r²SCAN predicts that Cs3RbRhO4 (Cm, no. 8) (+1.8% shear strain between [010] and [100]) has a magnetic moment of 0.3 μB/atom. LDA gives Be2Ge2P3Sb (C2, no. 5) a volume of 19 Å³/atom. r2SCAN+SOC predicts that Y2CuZn4Ga3 (P-4m2, no. 115) (+2% biaxial strain in the (100) plane, other dimensions held) has a density of states within about 0.2 eV of the Fermi level of 0.332 states/eV per atom, an energy relative to the unstrained cell of 9.244 meV/atom and a mean in-plane stress, positive in tension of 3.983 GPa. r2SCAN+rVV10 predicts that Sc4AgNi2Hg (R-3m) has a density of states within about 0.2 eV of the Fermi level of 0.661 states/eV per atom. EV93 predicts that MnAg3Se4 (I-42m, no. 121) (spins alternating (001) planes) has a magnetic moment of 0.0 μB/atom. MACE-MPA-0 (machine-learned potential) predicts that Pt4Cu3AgPb8 (P-3m1, no. 164) has an elastic constant C44 of 16.85 GPa, a Poisson's ratio (Hill average) of 0.350, a longitudinal speed of sound in a polycrystal of 2.565 km/s, a transverse speed of sound in a polycrystal of 1.233 km/s and an elastic Debye temperature of 144.7 K. TASK gives C12H12S4 (P2_1/c, no. 14) (at 1 GPa) (remark: doubtful) an electron effective mass of 9.22 m_e. GFN1-xTB (tight binding) predicts that In2Ga3P5 (Cm, no. 8) (+1.2% uniaxial strain along [010]) has an energy relative to the unstrained cell of 0.944 meV/atom and a uniaxial stress, positive in tension of 1.067 GPa. GGA-PBEsol gives Ba2HfO4 (I4/mmm) a bulk modulus of 123 GPa. PET-OMat-S (machine-learned potential) predicts that ZrTaGaC (P-3m1, no. 164) (P-3m1 order with 17% unlike pairs) has a formation energy of -0.7 eV/atom. vdW-DF gives BaAu2 (P6/mmm, no. 191) a calculated band gap of 0.0 eV. BEEF-vdW predicts that CuCo4 (I4/m, no. 87) (remark: doubtful: it includes the strain energy of another functional's geometry) has a formation energy of 0.1 eV/atom.